r²SCAN-L gives MnP-type WP a density of electronic states g(E) within roughly 0.2 eV on either side of the Fermi level of 0.426 states/eV per atom.
LDA gives SnAlZr6 in P4/mmm, No. 123 a density of electronic states g(E) within roughly 0.2 eV on either side of the Fermi level of 0.926 states/eV per atom.
r²SCAN predicts that ZnAuSr2 in R3m, No. 160 has a density of electronic states g(E) within roughly 0.2 eV on either side of the Fermi level of 0.700 states/eV per atom and a mean carrier speed at the Fermi energy of 5.221 10⁵ m/s.
vdW-DF-C09 gives ZrSc2N3 in I4/mmm, No. 139 a density of electronic states g(E) within roughly 0.2 eV on either side of the Fermi level of 0.180 states/eV per atom.
r²SCAN gives Pt in I4/mmm, No. 139 a density of electronic states g(E) within roughly 0.2 eV on either side of the Fermi level of 1.088 states/eV per atom, a mean carrier speed at the Fermi energy of 6.788 10⁵ m/s, an isotropically averaged Drude plasma energy of 10.20 eV, an in-plane Drude plasma frequency of 9.977 eV, an intraband plasma energy for polarisation parallel to the c axis of 10.64 eV and a mean ρ0 × λ over crystal directions of 3.847 10⁻¹⁶ Ω m². Measurements on Pt (Fm-3m) find a plasma energy of 5.1 eV and a plasma energy of 6.6 eV (300 K, infrared Drude fit).
MS2 gives Zr2VAl3 in R-3m (-1.2% uniaxial strain along [0001]) a density of electronic states g(E) within roughly 0.2 eV on either side of the Fermi level of 0.758 states/eV per atom, a spin polarization around the Fermi energy of -6.45 % and a largest atomic spin magnetic moment of 1.103 μ_B.
GGA-PBEsol predicts that RhMo3 in Pm-3n, No. 223 has a density of electronic states g(E) within roughly 0.2 eV on either side of the Fermi level of 1.317 states/eV per atom, a Hill shear modulus of 105.7 GPa, a Young's modulus (Voigt–Reuss–Hill average) of 282.4 GPa, an elastic modulus C11 of 520.1 GPa, an elastic modulus C12 of 169.1 GPa and an elastic modulus C44 of 74.38 GPa.
HSE06 predicts that Ag2RhSc in I4/mmm, No. 139 has a density of electronic states g(E) within roughly 0.2 eV on either side of the Fermi level of 0.312 states/eV per atom and a mean carrier speed at the Fermi energy of 6.186 10⁵ m/s.
r²SCAN predicts that CoNb2 in I4/mcm, No. 140 has a density of electronic states g(E) within roughly 0.2 eV on either side of the Fermi level of 0.862 states/eV per atom, an isotropically averaged Drude plasma energy of 3.668 eV, an in-plane Drude plasma frequency of 3.655 eV, an intraband plasma energy for polarisation parallel to the c axis of 3.694 eV, a mean ρ0 × λ over crystal directions of 12.76 10⁻¹⁶ Ω m² and a resistivity–mean free path product in the basal plane of 13.41 10⁻¹⁶ Ω m².
HSE06 predicts that Ag3Pt4 in I4/mmm, No. 139 has a density of electronic states g(E) within roughly 0.2 eV on either side of the Fermi level of 0.509 states/eV per atom.
r²SCAN predicts that PtCu3 in R-3m (on the lattice of PtNi3) has a density of electronic states g(E) within roughly 0.2 eV on either side of the Fermi level of 0.312 states/eV per atom and a mean carrier speed at the Fermi energy of 9.210 10⁵ m/s.
HSE06 predicts that Ga2Zn2Pt2Ag in R-3m, No. 166 has a density of electronic states g(E) within roughly 0.2 eV on either side of the Fermi level of 0.240 states/eV per atom.
r²SCAN gives Zr6CSb in R-3, No. 148 (on the lattice of Ti6CSb) a density of electronic states g(E) within roughly 0.2 eV on either side of the Fermi level of 0.729 states/eV per atom.
GGA-PBEsol gives HfSc2O in Cmmm, No. 65 a density of electronic states g(E) within roughly 0.2 eV on either side of the Fermi level of 0.855 states/eV per atom, a mean carrier speed at the Fermi energy of 3.008 10⁵ m/s, a Hill shear modulus of 60.95 GPa, a Young's modulus (Voigt–Reuss–Hill average) of 153.5 GPa, an isotropically averaged Drude plasma energy of 3.893 eV and a mean ρ0 × λ over crystal directions of 11.92 10⁻¹⁶ Ω m².
optB86b-vdW gives ScHf3N2S2 in P3m1 a density of electronic states g(E) within roughly 0.2 eV on either side of the Fermi level of 0.369 states/eV per atom.
r²SCAN predicts that Co2Ru4NbTa in I4/mmm, No. 139 has a density of electronic states g(E) within roughly 0.2 eV on either side of the Fermi level of 1.036 states/eV per atom.